DFT results

crystal & symmetry & system & method & remark & result \\
\hline
sapphire (aluminum(III) oxide) & - & Ca substitutional on Al paired with a Ca substitutional on Al, charge -1, spin 1/2, about C1 symmetry, nucleus: O with 3 Al at 1.85 to 1.96 Å and 1 Ca at 2.40 Å, 2.2 Å from the atom with the most spin & r2SCAN on HSE06 geometries & - & ¹⁷O quadrupole coupling constant -5.98 MHz; integrated spin magnetization in the atom's Voronoi volume 0.405 electrons \\
the reaction CH3OH* → CH2OH* + H* on Mo(110) precovered with 1.8 CH2CHCHCH2 per nm² & - & 1.12 nm² cell & rev-vdW-DF2 & not checked against measurements; the layer has a lower arrangement that the search missed & ΔE$_{rxn}$ (species adsorbed separately) -0.74 eV \\
elementary step *SiHCH₃ → *SiCH₃ + *H on the Ni/Si-terminated (010) facet of NiSi in the cell setting with b < a < c & - & - & rev-vdW-DF2 & not checked against measurements & ΔE$_{rxn}$ (species adsorbed separately) -0.18 eV \\
surface reaction SiHCl$_3$_ad → SiCl$_3$_ad + H_ad on Si-terminated TaSi$_2$(10$\bar{1}$2) in the presence of 6.5 coadsorbed I per nm² & - & 1.53 nm² of surface per periodic cell & rev-vdW-DF2 & this method missed its lab check on clean surfaces' barriers; the surface itself rearranges; an adsorbed state may be short-lived; the barrier may be too high, as the path starts above the reactants' lowest state; the layer rearranges into a higher form than its reference, and a lower one may exist; the search may have missed a lower arrangement of the layer & forward activation barrier from the adsorbed reactant 2.99 eV \\
ruthenium monoaluminide & Pm$\bar{3}$m & vacancy-mediated Re diffusion, starting from an Re_Ru–V_Ru pair, whose minimum-energy arrangement puts Re on the Al sublattice & optB86b-vdW on r2SCAN geometries & the same calculation in r2SCAN missed its lab check; an upper bound & diffusion activation energy at constant vacancy concentration 2.10 eV \\
zinc-blende SiGe & - & Sn substitutional on Ge paired with F in an interstitial position, an ordered alloy, charge -1, C3v symmetry, local vibrational mode: the highest of 3, mainly a stretch of Si-F & DFT-r2SCAN & may depend on the cell's size and k-points & fractional contribution to the mode kinetic energy from a Si neighbour 1.80 Å away from the F of the defect 0.29; fraction of the mode's kinetic energy localized on the defect's F atom 0.24; squared amplitude of the normalised mass-weighted eigenvector on a nearby Si atom (highest value among 3 such atoms) 0.12; modal KE fraction (nearby Si, 2nd highest value of 3) 0.11; mode kinetic energy fraction on the 3rd-largest contributor of 3 nearby Si atoms 0.11; angular deviation from ⟨111⟩ of the motion of the fluorine atom in the defect 0 deg \\
4H-carborundum & P6$_3$mc & C vacancy defect paired with a Si vacancy defect, most stable geometry for each charge state & DFT-r2SCAN & not checked against measurements & lowest principal elastic dipole moment at charge -1 and E$_F$ = E$_v$ (positive sign: defect expands the lattice) -7.8 eV; median eigenvalue of P$_{ij}$ for q = -1 and E$_F$ = E$_v$ (positive = lattice expansion) 0.4 eV; highest principal component of the elastic dipole tensor, P$_{max}$ (charge state -1, Fermi level at the valence band maximum, positive for expansion of the host) 5.9 eV \\
intermediate formed during Mo–O scission of the MoO$_3$ model cluster MoO$_2$(OH)-OMoO$_2$OH by aqueous HCl & - & 3 further explicit waters, etchant at 1 mol/L, its parts already together, a path on which the metal first binds the new group; at this point: with the bond whole and a new group other than water on the metal & B3LYP-D4/C-PCM & - & d(Mo–O) for the bond to the leaving group 1.944 Å; Mo–Cl bond distance (new bond) 2.400 Å; entering group–reaction centre–leaving group bond angle 155 deg \\
N on O's site near the interface of amorphous HfO2 on amorphous In3GaZn2O8 & - & 0.5 Å into the amorphous In3GaZn2O8 from interface 1, at a site bonded to 1 Ga + 1 Hf + 1 Zn & DFT-HSE06 & one site in one model; the glass itself may hold the carrier; includes a wider rearrangement of the stack; not converged with the cell's size; this method missed its lab check & ε(+5/0) − E$_{VBM}$, a-In$_3$GaZn$_2$O$_8$ 1.59 eV; conduction band minimum of amorphous In$_3$GaZn$_2$O$_8$ minus the (+5/0) charge transition level 0.67 eV; ε(+5/0) − E$_{VBM}$, a-HfO$_2$ 1.99 eV; conduction band minimum of amorphous HfO$_2$ minus the (+5/0) charge transition level 3.57 eV \\
bismuth in place of an tungsten atom in amorphous W$_{50}$Si$_{20}$N$_{30}$ & - & mean of the per-site values & DFT-r2SCAN & not checked against measurements; a learned potential made the glass; other atoms move most in some hops; only 1 site gave a value; sites were chosen for an easy hop of the host's atom & activation barrier for a jump into an adjacent vacant W site 1.31 eV \\
amorphous In-Ga oxide (In:Ga = 1:1) & - & In atom (bonded to 5 O at 2.07 to 2.18 Å), defect-free, quenched sample 7 & r2SCAN with semicore states & such values missed their lab check, which had only other elements; a learned potential made the glass & ¹¹⁵In NMR quadrupolar coupling parameter C_Q 241 MHz \\
amorphous In-Ga-Zn-O (In:Ga:Zn = 1:2:1) & - & H atom (of a hydroxyl; nearest O at 0.983 and 1.79 Å; its O has Zn at 2.06 Å (which has 4 O), In at 2.20 Å (6 O), In at 2.32 Å (6 O)) at interstitial H (charge +1; as a hydroxyl; nearest metals Zn at 2.4 Å, Ga at 2.4 Å, In at 2.6 Å, In at 2.6 Å and In at 2.7 Å) & DFT-r2SCAN & such values missed their lab check, which had only other elements; a learned potential made the glass & nuclear quadrupole coupling constant C_Q of ²H 0.235 MHz; η$_Q$ 0.02 \\